Q: What does OFR2 give for ScZrIn (Cmcm)?
A: The density of states within about 0.4 eV of the Fermi level is 1.185 states/eV per atom.

Q: What does WC give for Ba2 Ge1 Mg2 Si1 (Pmc21)?
A: The energy of formation is -0.5 eV/atom.

Q: What does PET-OMAD-S (machine-learned potential) give for La1 Ni2 Sc1 Sn2 (P-3m1) (under 3 GPa pressure)?
A: The lowest optical phonon at the zone centre (negative if imaginary) is 75.96 cm⁻¹.

Task: estimate the MACE-MPA-0 (machine-learned potential) result for Ba1 Ni4 Pt4 Sr3 (Pmm2).
Answer: energy of formation -0.5 eV/atom

Task: estimate the WC result for Cu3 In1 Mg3 (R-3m) (at the lattice parameters of Mg3Rh3In).
Answer: computed band gap 0.0 eV

Q: What does DFT-PBEsol give for Ag2 Cd1 Zn1 (I-4m2)?
A: The computed band gap is 0.0 eV.

Task: estimate the hybrid DFT (HSE06) result for C1 Ge3 Si4 (P3m1).
Answer: computed band gap 0.0 eV

Task: estimate the DFT-PBEsol result for C3 Nb5 Ta1 (Cm).
Answer: bulk modulus 261 GPa